DFT results

SrMnO₂Cl (Cmcm, orthorhombic) by r2SCAN+U => Vzz(Sr) 3.22 ×10²¹ V/m², (Vxx − Vyy)/Vzz at the Sr site 0.24, Sr quadrupolar coupling constant CQ (absolute value) 23.7 MHz, highest zero-field quadrupole resonance frequency of the Sr nuclei 3.93 MHz, Vzz(Mn) 10.9 ×10²¹ V/m², (Vxx − Vyy)/Vzz at the Mn site 0.10
indium aluminum nitride (In₂AlN₃) (Cmc2₁, orthorhombic) by GW (G0W0 from r2SCAN) => calculated electronic band gap 2.20 eV
Cr-Ru-Ir compound CrRuIr₆ (P4/mmm, tetragonal) by r2SCAN with spin–orbit coupling => magnetic anisotropy energy density 4.89 MJ/m³, magnetic anisotropy energy (MAE) 3.4 meV per magnetic atom
Y-Pt-Ga-Sn compound Y₃PtGa₃Sn₂ (P-62m, hexagonal) by r2SCAN => minimum Pt–Ga interatomic distance 2.71 Å, minimum Y–Pt interatomic distance 2.86 Å, minimum Ga–Sn interatomic distance 2.92 Å
In2U3Se6 (C2/m) by HSE06 => calculated electronic band gap 0.45 eV
CaIrP (P213) by r2SCAN => V/N 19.7 Å3/atom
PbAcO₂Br (I4mm, tetragonal) by r2SCAN with spin–orbit coupling => spin-orbit-induced spin splitting in the valence band 34 meV, conduction-band spin splitting Δc 44 meV, spin-splitting parameter α of the conduction band 0.75 eV Å
Co-Zn compound Co₃Zn₅ (Fmmm, orthorhombic) by r2SCAN => ρλ along the worst axis 28.7 ×10⁻¹⁶ Ω m²
C₁₂H₁₂DyNaO₁₂ (C222₁, orthorhombic) by r2SCAN+rVV10 (remark: 4f levels left out) => energy above the hull (EAH) 133 meV atom⁻¹, volumetric mass density 2.34 g cm⁻³
CsK₂AsF₆ (P2₁/c, monoclinic) by r2SCAN => minimum As–F interatomic distance 2.04 Å, minimum K–F interatomic distance 2.62 Å, minimum Cs–F interatomic distance 2.80 Å
lanthanum magnesium sulfide (La₂MgS₃) (P-3m1, trigonal) by r2SCAN => bulk modulus B 78 GPa
cesium strontium zinc chloride (CsSrZnCl₅) (C2/c, monoclinic) by r2SCAN+rVV10 => V/N 33.0 Å3/atom
La3YbCu2O8 (P4mm) by r2SCAN => me* (DOS) 1.5 m_0, Nc at 300 K 4.5e+19 per cm³, gap to the next-higher conduction band in the same spin channel 0.18 eV, effective mass of holes 0.56 m_0, effective hole mass for density of states calculations 1.5 m_0, effective density of states in the valence band at 300 K 4.8e+19 per cm³
NbOI2Br (C2) by r2SCAN+rVV10 => calculated smallest direct band-gap energy Eg,dir 1.29 eV, calculated Eg^SOC 1.15 eV
C₉H₈Cl₂O (P2₁/c, monoclinic) by r2SCAN+rVV10 => number of 3p electrons per chlorine atom in filled states 5.1, normalized first moment of the occupied Cl 3p projected density of states about the VBM -2.52 eV
rubidium copper zinc selenide (RbCuZnSe₂) (Cmme, orthorhombic) by r2SCAN+rVV10 shifted to the HSE06 gap => refractive index along the a axis at 589 nm 2.43, refractive index for 589 nm light polarised parallel to the b-axis 2.31, refractive index along the c axis at 589 nm 2.42